Calculated properties

r²SCAN predicts that the (110) surface of Ag3BiCd2O6 (space group C2/m) (ending in O over Cd and, on the other side, ending in Ag over O) has a γ_avg of 0.88 J m⁻² and an average tensile surface stress (τ11 + τ22)/2 of 0.2 N/m.
r²SCAN predicts that alpha-Ge3N4 (11-20) (Ge termination above 2 N and, on the other side, GeN2 termination above N) has a γ_avg of 2.41 J m⁻² and an average tensile surface stress (τ11 + τ22)/2 of 0.9 N/m.
r²SCAN gives beta-V3S (100) (V termination above V2S and, on the other side, 2 V termination above V2S2) a γ_avg of 2.34 J m⁻² and an average tensile surface stress (τ11 + τ22)/2 of 1.3 N/m.
r²SCAN gives Ba2 F8 Nb1 (130) (space group Cm) (F termination above 2 F and, on the other side, F termination above F) a γ_avg of 0.38 J m⁻², a filled surface-state position with respect to the VB maximum of 0.42 eV and an average tensile surface stress (τ11 + τ22)/2 of 0.4 N/m.